rev-vdW-DF2 predicts that NH₃ adsorbed on the (10-15) face of ruthenium already covered with 1.8 cyclopentadienyl ligands per square nanometer (1.69 nm² cell) (remark: this method missed its lab check on clean surfaces; the clean surface's cell may differ in width) has an E_ads − E_ads(clean surface), positive if weaker of 0.30 eV.
optB88-vdW//rev-vdW-DF2 predicts that HCHO adsorbed on Mo(110) already carrying 1.7 C₆H₆ adsorbates per square nanometre (1.75 nm² cell) (remark: the same calculation in rev-vdW-DF2 missed its lab check on clean surfaces; the clean surface's cell may differ in width) has an E_ads − E_ads(clean surface), positive if weaker of -0.01 eV.